Within PET-MAD-S 1.6 (machine-learned potential), YIn2N3 [P-3m1] (on the lattice of YSc2N3) is found to have a shear modulus (Hill average) of 118.9 GPa, a Young's modulus (Hill average) of 305.3 GPa, an elastic constant C11 of 416.0 GPa, an elastic constant C12 of 161.7 GPa, an elastic constant C13 of 140.8 GPa and an elastic constant C33 of 404.4 GPa.